First-principles data

We ran DFT-HSE06 on a complex of an O dopant on a C site and a C-on-Si antisite defect in 4H-silicon carbide (4H polytype, charge +1, spin 1/2, on the hexagonal site of C and the quasi-cubic site of Si, about Cs symmetry, nucleus: Si with 4 C at 1.88 to 1.91 Å, 2.68 Å from the atom with the most spin) (remark: the isotropic part lacks core polarization) and found that its ²⁹Si isotropic hf coupling (Axx + Ayy + Azz)/3 is -58.2 MHz and its ²⁹Si anisotropic HFCC A_aniso (A∥ = A_iso + 2A_aniso) is -4.15 MHz.